When Al adatom on Rh(111) already carrying 11.9 AlF species/nm² (surface cell area 1.01 nm²) is calculated with rev-vdW-DF2 (remark: the layer rearranges into a higher form than its reference, and a lower one may exist; the search may have missed a lower arrangement of the layer), the d_min(Al–Rh), adsorbate Al to surface Rh is 2.43 Å. We ran rev-vdW-DF2 on AlCpI adsorbed on Al/Rh-terminated RhAl(110) (remark: some starts fell apart, so it may be short-lived) and found that its d_min(Al–Rh), adsorbate Al to surface Rh is 2.50 Å, its shortest Al(adsorbate)–Al(surface) bond length is 2.58 Å, its d_min(C–Rh), adsorbate C to surface Rh is 2.26 Å, its d_min(C–Al), adsorbate C to surface Al is 2.35 Å, its longest C-C bond length in the adsorbate is 1.51 Å and its d(Al–C) in the adsorbate is 2.21 Å.